We ran r²SCAN on C on Si's site at the Si core of the basal 90° Shockley partial in SiC (P63mc) (4H polytype, Burgers vector 1/3⟨1-100⟩, line along ⟨11-20⟩, glide plane (0001), core structure: glide set, with the single-period reconstruction, one defect per 12.3 Å of line) (remark: this method missed its lab check in Si) and found that its defect–dislocation binding energy for q = 0, positive for attraction is 1.20 eV.
We ran dielectric-dependent r2SCAN hybrid on r2SCAN geometries on undissociated screw dislocation with interstitial W at its core, in elemental silicon (Si) (No. 227) (Burgers vector 1/2⟨110⟩, line along ⟨110⟩, core structure: glide set, reconstructed with a double period, one defect per 15.4 Å of line) (remark: the same calculation in r2SCAN missed its lab check) and found that its defect–dislocation binding energy for q = 0, positive for attraction is 0.95 eV.